[r²SCAN+rVV10] glassy TiSi2O6, one Xe atom, at one cell's bottleneck, in a ring of 4 Ti, 4 Si and 8 O atoms, centred 1.49 Å from the nearest atom of the undisturbed glass, closest contact Xe to O 2.76 Å, at the transition state (remark: a learned potential made the glass; bonds of the glass change): harmonic wavenumber of the guest with the glass held still (highest mode) = 160 cm-1, harmonic wavenumber of the guest with the glass held still (2nd highest mode) = 100 cm-1
[RPBE ΔSCF on r²SCAN+rVV10 geometries] Ru(0001), with a quarter layer of O in hcp hollows (2×2), O atom (bonded to H and P; donating an H bond to O; one of 2 alike) of intact adsorbed BuPO3H2, coverage 0.57 per nm² (remark: its lab check passed, but had no case like this): core-level O 1s binding energy (from the Fermi level, calibrated to one measured line) = 532.71 eV
[optB88-vdW//rev-vdW-DF2] reaction Cu(CF3C(O)CC(CF3)O)(vtms)* → Cu(vtms)* + CF3C(O)CC(CF3)O* on Al/Cu-terminated θ-CuAl2(101), vtms: vinyltrimethylsilane, SiC5H12 (remark: the same calculation in rev-vdW-DF2 missed its lab check; a bond is so stretched that an adsorbate may be little more than its pieces; the saddle has no imaginary mode on a rigid slab): activation barrier from the adsorbed reactant = 0.06 eV
[G0W0@ωB97X-D3(BJ)//ωB97X-D3(BJ)] gaseous Mo(CO)3(PF3), name: tricarbonyl(trifluorophosphine)molybdenum (remark: not checked against measurements): binding energy of occupied level 13 (counted from the highest, with levels of like energy grouped) = 18.3 eV, binding energy of occupied level 14 (counted from the highest, with levels of like energy grouped) = 18.6 eV, binding energy of occupied level 15 (counted from the highest, with levels of like energy grouped) = 19.1 eV, binding energy of occupied level 16 (counted from the highest, with levels of like energy grouped) = 19.3 eV, binding energy of occupied level 17 (counted from the highest, with levels of like energy grouped) = 22.4 eV, binding energy of occupied level 18 (counted from the highest, with levels of like energy grouped) = 33.8 eV